DFT results

| compound | space group | system | functional | energy difference ΔE with respect to the F-43m phase [meV per atom] |
|---|---|---|---|---|
| TiSiO4 (titanium orthosilicate) | F-43m, No. 216 | starting from the I-4 structure | AM05 | 0.00 |